DFT results

* LiCuBi2S6 (space group R3), +1.2% biaxial strain in the (0001) plane: GGA-PBE volume per atom 22.9 A^3/atom
* IrNi3Si8 (space group R-3m), -2.4% biaxial strain in the (0001) plane: rev-vdW-DF2 density of states N(E) averaged over approximately E<sub>F</sub> ± 0.4 eV 0.265 states/eV per atom
* rhombohedral antimony(III) telluride (space group No. 166), +1% biaxial strain in the (0001) plane: PET-MAD-S 1.6+D3(BJ) (machine-learned potential) strain-induced change in total energy 1.186 meV atom⁻¹, mean in-plane stress σ<sub>∥</sub> (positive = tensile) 0.564 GPa
* C (space group R-3m): rev-vdW-DF2 lattice parameter a 2.468 angstrom, lattice parameter c 20.42 angstrom, mass density 2.222 g/cm^3, nearest-neighbor distance averaged over all atoms 1.425 angstrom, shortest interatomic distance involving C 1.425 angstrom [measured: C (phase not stated): density = 3.52 g/cm³ (denser of two forms listed)]
* monoclinic AgZn<sub>2</sub>GaO<sub>4</sub> (space group No. 10), at 4 GPa: HSE06@PBE computed E<sub>g</sub> 2.06 eV
* monoclinic LaScSi<sub>2</sub>O<sub>7</sub> (space group No. 5), -3% biaxial strain in the (001) plane: HSE computed E<sub>g</sub> 6.63 eV
* tetragonal Bi<sub>2</sub>FeAlO<sub>6</sub> (space group No. 123), at 6 GPa: GGA-PBEsol volumetric change -2.829 %
* rhombohedral Be<sub>2</sub>Zn<sub>3</sub>Se<sub>2</sub>Te<sub>3</sub> (space group No. 160): GGA-PBE computed lowest direct bandgap 0.821 eV
* rhombohedral bismuth monotelluride (space group No. 166), +0.5% biaxial strain in the (0001) plane: GGA-PBE lattice parameter a 4.862 angstrom, lattice parameter c 9.911 angstrom, mass density 8.264 g/cm^3, nearest-neighbor distance averaged over all atoms 3.257 angstrom, shortest Bi–neighbor distance in the first coordination shell 3.257 angstrom, longest Bi bond length in the first coordination shell 3.257 angstrom [measured: unstrained BiTe (tsumoite, P-3m1): density = 8.23 g/cm³]
* orthorhombic YSc<sub>2</sub>InN<sub>4</sub> (space group No. 25), +2% biaxial strain in the (001) plane: GGA-PBEsol computed E<sub>g</sub> 0.65 eV
* monoclinic TiPt<sub>2</sub>NiSi<sub>4</sub> (space group No. 6), +2% biaxial strain in the (010) plane: GGA-PBEsol lattice parameter a 5.574 angstrom, unit-cell edge length b 3.377 angstrom, lattice parameter c 6.161 angstrom, mass density 8.722 g/cm^3, nearest-neighbor distance averaged over all atoms 2.408 angstrom, shortest Ni–neighbor distance in the first coordination shell 2.356 angstrom
* Sn2GeSiO8 (space group C2/m): r²SCAN average electron effective mass 0.26 m_0
* tetragonal aluminium phosphate (space group No. 82), +2.4% uniaxial strain along [110]: HSE06@PBE computed lowest direct bandgap 7.478 eV
* cubic Sn<sub>3</sub>As<sub>4</sub> (space group No. 215): GGA-PBE bulk modulus B 35 GPa
* trigonal ordered Sn<sub>0.0625</sub>Ge<sub>0.5625</sub>Si<sub>0.375</sub> (space group No. 156), +0.5% uniaxial strain along [0001]: PET-MAD-S 1.6 (machine-learned potential) strain-induced change in total energy 0.340 meV atom⁻¹, axial stress under uniaxial loading (tensile positive) 0.820 GPa
* monoclinic SiSI<sub>2</sub> (space group No. 12), on the lattice of SiSeI2: DFT-LDA density of states N(E) averaged over approximately E<sub>F</sub> ± 0.2 eV 0.437 states/eV per atom
* WReSSe3 (space group P3m1), at 4 GPa: PBE+D3(BJ) volume per atom 17.9 A^3/atom
* orthorhombic Ga<sub>3</sub>PAsSb (space group No. 44): GGA-PBE volume per atom 24.9 A^3/atom
* cubic ordered Ta<sub>0.75</sub>Nb<sub>0.25</sub>C (space group No. 221): GGA-PBE (remark: doubtful) density of states N(E) averaged over approximately E<sub>F</sub> ± 0.2 eV 0.332 states/eV per atom
* Co3Fe (space group Pm-3m): MACE-MPA-0 (machine-learned potential) arithmetic mean of the Voigt and Reuss shear moduli 47.11 GPa, Young's modulus (Voigt–Reuss–Hill average) 127.7 GPa, second-order elastic constant C<sub>11</sub> 164.2 GPa, second-order elastic constant C<sub>12</sub> 137.6 GPa, second-order elastic constant C<sub>44</sub> 101.8 GPa
* HfNbCN (space group P4/mmm), +1.5% biaxial strain in the (001) plane: GGA-PBE density of states N(E) averaged over approximately E<sub>F</sub> ± 0.2 eV 0.370 states/eV per atom, average Fermi velocity 7.707 10⁵ m/s, strain-induced change in total energy 9.998 meV atom⁻¹, mean in-plane stress σ<sub>∥</sub> (positive = tensile) 9.336 GPa
* hexagonal RhAl<sub>3</sub> (space group No. 187): WC computed E<sub>g</sub> 0.00 eV
* B4SnZn (space group Pmmm), at 8 GPa: PET-MAD-S 1.6 (machine-learned potential) (remark: doubtful: it relaxed to a cell whose proportions differ from the given one's by over 8%) volume per atom 10.3 A^3/atom
* Al6N5P (space group Cm), on the lattice of Ga6N5P: GGA-PBE computed E<sub>g</sub> 0.28 eV